Computed values

| crystal | space group | method | frequency of the most intense Raman mode [cm⁻¹] | percentage share of the strongest Raman line in the spectrum's area | scattering efficiency of the strongest Raman line [×10⁻⁹ per cm per sr] | total Raman scattering efficiency S [×10⁻⁹ per cm per sr] | mean ε∞ |
|---|---|---|---|---|---|---|---|
| Sr₆BiAlB₆O₁₈ | #148 | r2SCAN | 946 | 18 | 25 | 140 | 3.18 |